SnZr₂ in No. 62 was studied in r2SCAN, where its calculated energy gap including spin-orbit interaction equals 0.00 eV.
Within r2SCAN+rVV10, Ba2AlSnSe5 in Cmc21 is found to have a calculated energy gap including spin-orbit interaction of 0.00 eV.
Within r2SCAN, MgHfRhIr in F-43m is found to have a calculated energy gap including spin-orbit interaction of 0.00 eV.
Within HSE06, CoNi₂Te₄ in No. 74 is found to have a calculated energy gap including spin-orbit interaction of 0.00 eV.
HfSrAs₂ in No. 166 was studied in HSE06, where its calculated energy gap including spin-orbit interaction equals 0.00 eV.
Ga₉Ir₂Sr₃ in No. 71 was studied in r2SCAN, where its calculated energy gap including spin-orbit interaction equals 0.00 eV.
Rb3Y2ThS6 in C2/m was studied in r2SCAN+rVV10, where its calculated energy gap including spin-orbit interaction equals 0.00 eV.
Within r2SCAN, AlPt₂Pd₈ in No. 12 is found to have a calculated energy gap including spin-orbit interaction of 0.00 eV.